The etch step (*O)3SiF + HCl(g) → (*O)2SiClF + *OH (HCl breaking the Si-O back bond) on α-cristobalite SiO2(101) with 4.9 NH2 per nm² (1.63 nm² cell) was studied in RPBE//r²SCAN+rVV10 (remark: not checked against measurements; a proton is already shared or passed in the adsorbed state; the surface is metastable, as it has a lower form), where its reactant adsorption energy (negative if bound) equals -0.30 eV.